Simulation summary

The (1 0 0) facet of orthorhombic Ba3Si4Te (#62) was studied in DFT (r2SCAN), where its surface formation energy equals 0.39 J/m². Within DFT (r2SCAN), the (010) surface of SrIrZn (Cmcm) is found to have a surface formation energy of 0.89 J/m². Within r²SCAN+U+rVV10, the (201) surface of Ca2Ni3O8 (C2/m) (no spin) is found to have a surface formation energy of 1.75 J/m². Within DFT (r2SCAN), the (0 2 -1) facet of triclinic Ca3Ta2O8 (#2) is found to have a surface formation energy of 0.83 J/m². Within DFT (r2SCAN), the (100) surface of CuZn23O24 (Cmmm) is found to have a surface formation energy of 0.79 J/m². Within DFT (r2SCAN), the (1 0 1) facet of tetragonal CaPd4Al (#139) (remark: perhaps lowered by a distortion) is found to have a surface formation energy of 1.35 J/m². Within DFT (r2SCAN), the (21-30) surface of Zr3Ni2Si3 (P-62m) (no spin) is found to have a surface formation energy of 1.84 J/m². The (331) surface of Sc15Ru8Pt8Si (F-43m) was studied in DFT (r2SCAN), where its surface formation energy equals 1.97 J/m². The (-1 1 1) facet of triclinic AgBi4ReO10 (#2) was studied in DFT (r2SCAN), where its surface formation energy equals 0.35 J/m². Within DFT (r2SCAN), the (102) surface of Rh4GeB (Pnma) is found to have a surface formation energy of 1.80 J/m². The (1 0 0) facet of filled skutterudite TbFe4P12 (no spin) was studied in DFT (r2SCAN), where its surface formation energy equals 1.43 J/m². The (101) surface of Li2Ba4Si4O12Te (I-42m) was studied in DFT (r2SCAN) (remark: may be polar), where its surface formation energy equals 0.98 J/m². The (010) surface of CaGe (Cmcm) was studied in DFT (r2SCAN), where its surface formation energy equals 0.53 J/m². The (1 0 0) facet of monoclinic Ba2VI6 (#14) was studied in r²SCAN+U+rVV10, where its surface formation energy equals 0.29 J/m². Within r²SCAN+D4, the (11-23) facet of rhombohedral Sc2TaS6 (#148) is found to have a surface formation energy of 0.35 J/m². The (101) surface of SmPt3Ge (P4mm) was studied in DFT (r2SCAN), where its surface formation energy equals 1.40 J/m². The (1 0 1) facet of tetragonal Zn2OSe (#122) was studied in DFT (r2SCAN), where its surface formation energy equals 0.65 J/m². The (20-21) facet of hexagonal Ni6GeP2 (#189) (no spin) was studied in DFT (r2SCAN), where its surface formation energy equals 1.35 J/m². Within DFT (r2SCAN), the (331) surface of Ti16WRu15 (Fm-3m) is found to have a surface formation energy of 3.05 J/m². The (2 1 1) facet of tetragonal BeGa2Si2O8 (#142) was studied in DFT (r2SCAN), where its surface formation energy equals 1.48 J/m². Within DFT (r2SCAN), the (0 1 0) facet of orthorhombic ZnSiO3 (#67) is found to have a surface formation energy of 0.83 J/m². The (001) surface of IrAsSe (Pmn21) was studied in r²SCAN+rVV10 (remark: may be polar), where its surface formation energy equals 1.76 J/m². The (121) surface of Sr3SiO (Pnma) was studied in DFT (r2SCAN), where its surface formation energy equals 0.70 J/m². The (1 3 0) facet of monoclinic MoFe7As16 (#10) was studied in DFT (r2SCAN), where its surface formation energy equals 1.45 J/m².